First-principles data

With r2SCAN, we obtain for a 2D sheet of ordered SnS1.5Se0.5 a calculated energy band gap of 1.42 eV.

Calculations on HfSn3O6 [P4/mmm] (at 6 GPa) with PBE yield a calculated energy band gap of 1.82 eV.

With LDA, we obtain for a 2D sheet of TiSeTe (at the lattice parameters of HfSeTe) a calculated energy band gap of 0.00 eV.

With PBEsol, we obtain for FeNiSi2 [P2_1, no. 4] (+1% [100] uniaxial strain) a calculated energy band gap of 0.00 eV.

With PBEsol, we obtain for SrCaHfAlO6 [F-43m, no. 216] a calculated energy band gap of 0.00 eV.

With PBE, we obtain for GaAlNP [Pmm2] (-1% uniaxial strain along [100]) a calculated energy band gap of 0.00 eV.

As measured, unstrained SiSe2 (phase not stated) has a band gap of 2.4 eV. Calculations on orthorhombic SiSe2 [Ibam] (+1% biaxial strain in the (100) plane) with HSE06@PBE yield a calculated energy band gap of 2.62 eV.

Experimentally, HfO2 (phase not stated) has a band gap of 6.0 eV (gate dielectric). Calculations on HfO2 [P4_2/nmc, no. 137] (+1% [001] uniaxial strain) with HSE06@PBE yield a calculated energy band gap of 6.50 eV.

Calculations on a 2D sheet of Re2VS4Se2 with rev-vdW-DF2 yield a calculated energy band gap of 0.00 eV.

With PBE, we obtain for GdPt2AgZn2 [Imm2, no. 44] (under biaxial strain of -2.4% in the (001) plane) a calculated energy band gap of 0.00 eV.

With B3PW91, we obtain for SnSi3CGe3 [Cm, no. 8] a calculated energy band gap of 1.04 eV.

Calculations on a 2D sheet of CaH2O2 (+1.5% equibiaxial in-plane strain) with HSE06@PBE yield a calculated energy band gap of 5.35 eV.